Computed values

[PBEsol] TiZr2MoN2 in Amm2, no. 38: volume per atom = 14 Å³ per atom
[HSEsol] Au3Sb2 in Ibam: calculated band gap Eg = 0.0 eV
[MACE-MPA-0 (machine-learned potential)] CrLi2NaO4 in I-42m, no. 121: volume per atom = 12 Å³ per atom
[PBEsol] KSbTe2 in R3m, no. 160 (remark: doubtful): mean clamped-ion dielectric constant = 13.71, directionally averaged long-wavelength refractive index = 3.703
[rev-vdW-DF2] seleninyl fluoride in P21/m, no. 11: bulk modulus K = 12 GPa
[PBEsol] InGa5P6 in Pmm2: volume per atom = 21 Å³ per atom
[BEEF-vdW] Ti3TaP4 in C2, no. 5: N(E) within ~0.2 eV of EF = 0.969 states/eV per atom
[r2SCAN] NaRuBiSbO6 in R3, +2.4% biaxial strain in the (0001) plane (remark: doubtful): strain energy = 11.56 meV per atom
[r2SCAN] Na4TeO5 in I4, no. 79, (110) biaxial strain, ε = -0.5%: calculated band gap Eg = 2.4 eV
[SevenNet-l3i5 (machine-learned potential)] TaTe3Se in Ama2: bulk modulus K = 22 GPa
[rSCAN] In2Te in Fmm2: N(E) within ~0.2 eV of EF = 0.285 states/eV per atom, mean Fermi speed = 6.976 10⁵ m/s
[r2SCAN+D3(BJ)] scandium(III) sulfide in Fddd, no. 70, (001) biaxial strain, ε = -1.2%: harmonic mean of the directional hole effective masses = 0.484 mₑ, strain energy = 2.641 meV per atom, mean in-plane stress (negative in compression) = -1.716 GPa
[r2SCAN] SnTi2N in P63/mmc, no. 194: reflectance (589 nm) = 53.80 %, 589 nm refractive index = 3.164, optical extinction coefficient at a wavelength of 589 nm = 3.171, 193 nm refractive index = 1.671, optical extinction coefficient at a wavelength of 193 nm = 2.347
[HSE06] ZnCd4Se3STe in C2, no. 5, ordered, space group C2, 40% unlike pairs: density = 5.382 g/cm3, average nearest-neighbour interatomic distance = 2.590 angstrom, unit-cell parameter a = 6.075 angstrom, b = 30.50 angstrom, unit-cell edge length c = 6.071 angstrom, β angle of the conventional unit cell = 90.02 deg
[r2SCAN] Pd4Ni3La2 in Fmmm, no. 69, cell parameters taken from La2Pt3Pd4: N(E) within ~0.2 eV of EF = 0.896 states/eV per atom
[HSE06] Ca3Hf2S7 in I4/mmm: electron effective mass = 0.26 mₑ